Calculated properties

With r²SCAN, we obtain for SrCaAg4 (Imm2) a V_zz(Sr) of 0.44 ×10²¹ V/m², a quadrupole asymmetry parameter for strontium of 0.64, an unsigned quadrupole coupling constant (QCC) of Sr of 3.22 MHz, a highest NQR transition frequency for Sr of 0.518 MHz, a V_zz(Ca) of -0.18 ×10²¹ V/m² and a quadrupole asymmetry parameter for calcium of 0.14.